First-principles data

Task: estimate the HSE06 result for the Mg_Hf defect in tetragonal perovskite strontium hafnium oxide (1/8 substitution) (remark: doubtful: it includes the strain energy of another functional's geometry).
Answer: substitution energy E_sub 9.8 eV